First-principles data

r²SCAN predicts that Sr$_4$Os$_6$O$_{19}$ (strontium osmium oxide) (space group I23) has a mass density of 7.64 g/cc, an energy relative to competing phases of -12 meV/atom and a cohesive energy (E$_{coh}$) of 5.57 eV/atom.
r2SCAN+rVV10 gives Rb$_5$AgI$_4$ (rubidium silver iodide) (space group I4/mmm) a mass density of 3.59 g/cc, an energy relative to competing phases of 61 meV/atom and a cohesive energy (E$_{coh}$) of 2.62 eV/atom.
r²SCAN gives ZrTi2N4 (space group Cmcm) a mass density of 5.56 g/cc, an energy relative to competing phases of 12 meV/atom, a cohesive energy (E$_{coh}$) of 6.62 eV/atom and a density of states at the Fermi energy of 0.06 per eV per atom.
r²SCAN gives MgTi$_5$O$_{11}$ (magnesium titanium oxide) (space group Pnma) a mass density of 3.72 g/cc, an energy relative to competing phases of 65 meV/atom and a cohesive energy (E$_{coh}$) of 6.55 eV/atom.
Experimentally, TiO2 (C2/m) has a density of 3.73 g/cm³ (TiO2(B), monoclinic). Experimentally, TiO2 (phase not stated) has a cohesive energy of 1913 kJ/mol, or 6.609 eV per atom (enthalpy of atomisation at 298.15 K). r²SCAN gives O$_2$Ti(B) a mass density of 3.72 g/cc, an energy relative to competing phases of -149 meV/atom and a cohesive energy (E$_{coh}$) of 6.78 eV/atom.
r²SCAN predicts that intermetallic Li$_2$SrBi$_2$ (space group P4/nmm) has a mass density of 6.38 g/cc, an energy relative to competing phases of 11 meV/atom, a cohesive energy (E$_{coh}$) of 2.67 eV/atom and a density of states at the Fermi energy of 0.27 per eV per atom.
When CuFeO2 (R-3m) is measured, the density is 5.41 g/cm³ (delafossite, natural mineral). r2SCAN+U predicts that delafossite CuFeO$_2$ (space group R-3m) has a mass density of 5.50 g/cc and an energy relative to competing phases of 12 meV/atom.
r²SCAN predicts that ordered TlTe$_{0.5}$S$_{1.5}$ (space group Pnma) has a mass density of 6.08 g/cc, an energy relative to competing phases of -35 meV/atom and a cohesive energy (E$_{coh}$) of 2.83 eV/atom.